DFT results

formula & symmetry & system & method & remark & m_e* [m₀] \\
\hline
Pb2GaNbO6 & Fm-3m & - & r2SCAN & doubtful & 0.62 \\
Ca2HfS4 & Pbam & with the lattice vectors of Sr2HfS4 & GLLB-SC & - & 0.68 \\
Sn3PtS7Te & R3m & +3% uniaxial strain along [0001] & HLE17 & doubtful & 0.61 \\
ordered Zr0.5Ti0.5O2 & Pmmm & under uniaxial strain of -1.2% in the [010] direction & rSCAN & doubtful & 0.95 \\
rocksaline MgWN2 & - & - & HSE06 & doubtful: two programs disagree under PBEsol & 0.42 \\
AlPTe2Se2 & P1 & - & AM05 & - & 0.65 \\
KSbI4 & C2/m & - & r²SCAN+D3(BJ) & doubtful & 0.68 \\
PbH3Br & Cmc21 & - & HSEsol & - & 0.37 \\